Compound; Symmetry; Method; Result; experiment
YMoSbO6; Pca2_1; PBEsol; ρ_calc 5.54 g cm⁻³; -
SrHgGeSe4; Ama2; r2SCAN+rVV10; "ρ_calc 5.78 g cm⁻³; energy above the convex hull of competing phases -13 meV per atom; energy of cohesion 3.42 eV per atom"; density = 5.814 g/cm³ (orthorhombic, 153 K, calculated from the unit cell)
Au2HgTl2Bi; Fmm2; PBE; "ρ_calc 13.00 g cm⁻³; energy above the convex hull of competing phases 31 meV per atom; energy of cohesion 2.15 eV per atom; density of states at the Fermi level 0.46 per eV per atom"; -
Cs2NaSbF6; Fm-3m; r2SCAN+rVV10; "ρ_calc 4.78 g cm⁻³; energy above the convex hull of competing phases 60 meV per atom; energy of cohesion 3.93 eV per atom"; -
LiYSe2; P3m1; r2SCAN+rVV10; "ρ_calc 4.22 g cm⁻³; energy of cohesion 4.77 eV per atom"; -
B4P4N4Se3; Cm; r2SCAN; "ρ_calc 2.30 g cm⁻³; energy above the convex hull of competing phases 21 meV per atom; energy of cohesion 5.09 eV per atom"; -
CsNa2MgP; P4/nmm; r2SCAN+rVV10; "ρ_calc 2.24 g cm⁻³; energy above the convex hull of competing phases 65 meV per atom; energy of cohesion 2.10 eV per atom; density of states at the Fermi level 0.19 per eV per atom"; -
Ti5ZnBi3; P6_3/mcm; r2SCAN+rVV10; "ρ_calc 9.20 g cm⁻³; energy above the convex hull of competing phases -16 meV per atom; energy of cohesion 4.05 eV per atom; density of states at the Fermi level 0.48 per eV per atom"; -
Cs2LiLaI6; I4/m; r2SCAN+rVV10; "ρ_calc 4.45 g cm⁻³; energy above the convex hull of competing phases 7 meV per atom; energy of cohesion 3.32 eV per atom"; Cs2LiLaI6 (elpasolite, Fm-3m): density = 4.3 g/cm³ (approximate value, Ce-doped)
ZrCu4In; F-43m; r2SCAN; "ρ_calc 8.75 g cm⁻³; energy above the convex hull of competing phases 27 meV per atom; energy of cohesion 4.10 eV per atom; density of states at the Fermi level 0.53 per eV per atom"; -
TlGeCl3; R3c; rev-vdW-DF2; ρ_calc 4.39 g cm⁻³; -
tolovkite (IrSbS); P213; r2SCAN; "ρ_calc 10.25 g cm⁻³; energy above the convex hull of competing phases -109 meV per atom; energy of cohesion 4.77 eV per atom"; density = 10.5 g/cm³ (tolovkite)
ilmenite-type lithium tantalate; R-3; r2SCAN+rVV10; "ρ_calc 7.12 g cm⁻³; energy above the convex hull of competing phases 59 meV per atom; energy of cohesion 6.63 eV per atom"; LiTaO3 (3m, R3c): density = 7.45 g/cm³ (single crystal)
InPo; Fm-3m; r2SCAN+rVV10; "ρ_calc 8.36 g cm⁻³; energy above the convex hull of competing phases 51 meV per atom; energy of cohesion 2.79 eV per atom; density of states at the Fermi level 0.43 per eV per atom"; -
Ba2CaI6; Immm; r2SCAN+rVV10; "ρ_calc 4.52 g cm⁻³; energy of cohesion 3.63 eV per atom"; -
Eu2CuO4; I4/mmm; r2SCAN; "ρ_calc 7.95 g cm⁻³; energy above the convex hull of competing phases -19 meV per atom; energy of cohesion 5.28 eV per atom"; -
rock-salt tantalum nitride; -; r2SCAN+rVV10; "ρ_calc 15.34 g cm⁻³; energy above the convex hull of competing phases 384 meV per atom; energy of cohesion 7.61 eV per atom; density of states at the Fermi level 0.36 per eV per atom"; "density = 15.6 g/cm³ (δ, fcc); TaN (hexagonal, P-62m): cohesive energy = 7.8 eV per atom (atomization enthalpy at 298 K, thermochemical cycle)"
Li2SiO3 (lithium metasilicate); Ama2; r2SCAN+rVV10; "ρ_calc 2.12 g cm⁻³; energy of cohesion 5.41 eV per atom"; Li2SiO3 (Cmc21): density = 2.52 g/cm³
Zr2BS MAX phase; -; r2SCAN; "ρ_calc 5.65 g cm⁻³; energy above the convex hull of competing phases -49 meV per atom; energy of cohesion 6.51 eV per atom; density of states at the Fermi level 0.40 per eV per atom"; -
Ba2HgAs2; Cmc2_1; r2SCAN+rVV10; "ρ_calc 6.45 g cm⁻³; energy above the convex hull of competing phases -29 meV per atom; energy of cohesion 3.36 eV per atom"; -
ZrO(SO4) (zirconyl sulfate); C2/c; r2SCAN+D4; "ρ_calc 3.56 g cm⁻³; energy above the convex hull of competing phases 54 meV per atom"; -
ZnAl3; Pm-3m; r2SCAN; "ρ_calc 3.87 g cm⁻³; energy above the convex hull of competing phases 41 meV per atom; energy of cohesion 3.02 eV per atom; density of states at the Fermi level 0.35 per eV per atom"; -
SnS (tin monosulfide); P2_13; r2SCAN; "ρ_calc 4.53 g cm⁻³; energy of cohesion 3.56 eV per atom"; SnS (Pnma): density = 5.08 g/cm³ (288 to 298 K), cohesive energy = 682 kJ/mol (heats of formation)
YFeNiPt3; P-6m2; r2SCAN; "ρ_calc 13.05 g cm⁻³; energy of cohesion 5.68 eV per atom; density of states at the Fermi level 0.662 per eV per atom"; -
ThIrSb; F-43m; r2SCAN; "ρ_calc 11.86 g cm⁻³; energy above the convex hull of competing phases -49 meV per atom; energy of cohesion 6.26 eV per atom"; -
Sc3CdN; Pm-3m; PBEsol; "ρ_calc 5.03 g cm⁻³; density of states at the Fermi level 0.39 per eV per atom"; -
Ca3In4N3; I4/mmm; r2SCAN+rVV10; "ρ_calc 5.49 g cm⁻³; energy above the convex hull of competing phases 81 meV per atom; energy of cohesion 3.77 eV per atom; density of states at the Fermi level 0.17 per eV per atom"; -
CaInBrCl2; Cmcm; r2SCAN+rVV10; "ρ_calc 3.52 g cm⁻³; energy above the convex hull of competing phases 43 meV per atom; energy of cohesion 3.73 eV per atom"; -
Zr2ReRh; Fm-3m; r2SCAN; "ρ_calc 11.07 g cm⁻³; energy above the convex hull of competing phases 40 meV per atom; density of states at the Fermi level 0.25 per eV per atom"; -
Tl2TeO3; P-3; r2SCAN+rVV10; "ρ_calc 7.79 g cm⁻³; energy of cohesion 3.58 eV per atom"; -
LiTlCdO3; C2/m; r2SCAN; "ρ_calc 8.29 g cm⁻³; energy above the convex hull of competing phases 30 meV per atom; energy of cohesion 3.44 eV per atom"; -
Pb5Re2O12; P-1; r2SCAN+rVV10; "ρ_calc 7.84 g cm⁻³; energy above the convex hull of competing phases 28 meV per atom; energy of cohesion 4.98 eV per atom"; -